{"formula": "removal of one oxygen atom from an isolated MnOCl molecule to leave MnCl", "xc": "ωB97M-V//ωB97X-D3(BJ)", "remark": "not checked against measurements; spin-contaminated", "bond dissociation energy at 0 K [eV]": 4.04}
{"formula": "reaction Al(CH3CH(CH2)CH3)3Cl* + NiCl* → Al(CH3CH(CH2)CH3)2Cl* + Ni(CH3CH(CH2)CH3)Cl* on Al/Ni-terminated NiAl(110)", "xc": "optB88-vdW//rev-vdW-DF2", "remark": "the same calculation in rev-vdW-DF2 missed its lab check; only an estimate, as no saddle converged", "E_act vs. separately adsorbed reactants [eV]": 0.28}
{"formula": "a-Si3N4 with 4.3 NH2/nm² and 4.3 NH/nm²", "case": "reaction C4H7O2* + H* → nPrCOOH at a full inhibitor layer of butanoic acid (bound by nPrCOOH + NH2* → C4H7O2* + NH3; 4.3 per nm²), 1.16 nm² supercell", "xc": "transition-state theory on HSE06-D3(BJ)//r2SCAN+rVV10", "remark": "r2SCAN+rVV10 missed its lab check on layers' densities and losses; a higher saddle may lie on the way; its edge-sharing tetrahedra may be unusually reactive; one patch of a glass that a learned potential made; the slab has a lower form; with estimated vibrations", "decadic logarithm of the rate constant for the forward step in s⁻¹ at 250 °C": -12.1}
{"formula": "normal Si–Si bond in the vicinity of the Si0.75Ge0.25(001)/SiO2 interface (Si0.75Ge0.25 at the in-plane lattice constant of Si)", "case": "1.6 Å into the Si0.75Ge0.25 from interface 1, total charge 0, reaction: among the atoms of Si-Si + H2O, a step that breaks Si-Si and O-H and forms Si-O, Si-H and Si-O", "xc": "RPBE + transition-state theory with a kT/h prefactor", "remark": "one path at one site in one model; a more direct path may be much lower; not checked against measurements", "log10(kf/s⁻¹) with zero-point energy correction at 125 °C": -13.8, "log10(kf/s⁻¹) with zero-point energy correction at 400 °C": -2.6, "log10 of the ZPE-corrected reverse rate constant in s⁻¹ at 125 °C": -9.7, "log10 of the ZPE-corrected reverse rate constant in s⁻¹ at 400 °C": -0.2}